{"formula": "Na3Au5S4 (001) surface", "sg": "Ccce", "xc": "DFT-r2SCAN", "surface energy [J/m2]": 0.4}